Ag₂ZnSnO₄ in C2/m, No. 12, (010) facet, film 8.0 angstroms in thickness by LDA (remark: doubtful: it includes the strain energy of another functional's geometry) -> E_surf 1.17 J/m^2
niobium diarsenide in C2/m, No. 12, (100) facet, film 16.3 angstroms in thickness by GGA-PBEsol -> E_surf 1.67 J/m^2